Zn2CdTe3(11-20) surface (P3m1, trigonal), 6.7 Å film by PBE -> electron affinity (EA) 3.7 eV